First-principles data

| Crystal | Symmetry | Case | Theory | Result |
|---|---|---|---|---|
| CeCu2O4 | I41/a | - | DFT-HSE06 | average altermagnetic splitting ⟨ΔE⟩ from HSE06 0.071 eV |
| Tl2MgTe4 | R-3m | - | optB86b-vdW | volume per atom 35 Å³ per atom |
| NaTcPO5 | P321, no. 150 | - | DFT-HSE06 | volume per atom 13 Å³ per atom |
| V2Rh5Ga2Al | R-3m, no. 166 | - | DFT-r2SCAN | max. atomic moment 1.64 μ_B; magnetization 0.00 T; unsigned degree of spin polarisation at E_F 0.00 %; lowest energy among non-FM spin configurations, referenced to FM -21 meV per magnetic atom |
| AgVNO5 | C2, no. 5 | - | r2SCAN+U+rVV10 | volume per atom 12 Å³ per atom |
| K3NaAg4(NO3)4F4 | P1, no. 1 | - | DFT-HSE06 | calculated direct gap E_g^dir 4.13 eV |
| keutschite (AgCu2AsS4) | - | (103) slab | r2SCAN+rVV10 | surface formation energy 0.6 J/m^2 |
| CuGe2O5 | P2_1/m, no. 11 | - | DFT-r2SCAN | E_form -1.5 eV/atom |
| MgCoCuZn2As3 | Pmm2, no. 25 | - | r2SCAN+rVV10 | crystal density 5.99 g cm⁻³; energy relative to the most stable decomposition products 139 meV atom⁻¹; cohesive energy per atom 3.14 eV/atom; N(E_F) 0.24 per eV per atom |
| MgZrSe3 | P2_1/m, no. 11 | - | r2SCAN+rVV10 | crystal density 4.90 g cm⁻³; energy relative to the most stable decomposition products 13 meV atom⁻¹; cohesive energy per atom 4.70 eV/atom |
| In2SiTe5 | C222_1, no. 20 | - | PET-MAD, harmonic, on a structure that the potential relaxed and DFT didn't | lowest Γ-point optical phonon frequency from a machine-learned potential (negative if imaginary) 32 cm^-1; maximum phonon frequency at Γ from a machine-learned interatomic potential (no NAC) 404 cm^-1; lowest phonon frequency at cell-doubling wavevectors from a machine-learning potential (negative if imaginary) 16 cm^-1; imaginary soft-mode frequency from an ML potential (most negative value, 0 if none) 0 cm^-1; upper limit of the phonon spectrum predicted by an ML potential 408 cm^-1; average vibrational frequency calculated with a machine-learned force field 127 cm^-1 |
| Fe2Ru3IrSn2 | Pn-3m, no. 224 | - | DFT-r2SCAN | volume per atom 15 Å³ per atom |
| KTi(CN2)2 | P-3m1, no. 164 | - | DFT-r2SCAN | G 26 GPa; modulus of elasticity in tension 69 GPa |
| MgInZrN3 | P4mm | - | DFT-r2SCAN | E_form -0.8 eV/atom |
| SbTe3 | R-3m, no. 166 | - | r2SCAN+rVV10 | crystal density 6.70 g cm⁻³; energy relative to the most stable decomposition products 110 meV atom⁻¹; cohesive energy per atom 2.55 eV/atom; N(E_F) 0.57 per eV per atom |
| CaAl2TaS6 | P2/m | - | r2SCAN+rVV10 | max. atomic moment 0.37 μ_B; magnetization 0.00 T; lowest energy among non-FM spin configurations, referenced to FM -11 meV per magnetic atom |